Simulation summary

r²SCAN run on Mn₂₀Nb₃C₆(111) surface (#225) finished: work function = 3.98 eV
r²SCAN run on Ti₂CuS₄ (#6) (remark: the magnetic order is undecided) finished: net magnetic moment = 0.14 μB/atom
the learned potential PET-MAD, at its own relaxed structure and not DFT's run on ZrGe₂N₄ (#122) finished: volume in a learned potential, at its own relaxed structure = 11.68 Å³ per atom, formation energy in a learned potential, at its own relaxed structures = -0.582 eV per atom, energy above rivals in a learned potential, at its own relaxed structures = 130 meV per atom
SCAN run on Sr3As2 (R-3c) finished: theoretical band gap = 1.17 eV
r²SCAN+rVV10 run on beryllium bromide(210) surface (#57) finished: surface energy = 0.20 J/m2
r²SCAN run on Ga₅Cr₃Sr (#62) finished: density = 5.93 g/cm³, cohesive energy = 3.10 eV/atom, states at Fermi level = 0.357 per eV per atom
HSE06 run on Li2FeP4O12 (Pnma), element: Li finished: mean binding energy of the Li = 4.77 eV, mean voltage for removing all the Li = 4.77 V, swelling with the Li, against the emptied crystal = 0.9 %, energy above rivals with all the Li removed = 96 meV per atom, theoretical band gap with all the Li removed = 2.57 eV
HSE06 run on GeTcO4 (Cmmm) finished: formation energy = -1.62 eV/atom